DFT results

Calculations on KCaI3 [Cmcm] with HSE06 hybrid DFT yield a formation energy of -1.81 eV/atom.
Calculations on orthorhombic TiTaAl₂ [Cmmm] with DFT (PBEsol) yield a formation energy of -0.33 eV/atom.
With DFT (PBEsol), we obtain for trigonal Al₂Tl₂OSe₃ [P3m1] a formation energy of -0.80 eV/atom.
Calculations on monoclinic Sr₃Ca₃GeO₈ [C2/m] with vdW-DF (remark: doubtful: it includes the strain energy of another functional's geometry) yield a formation energy of -2.92 eV/atom.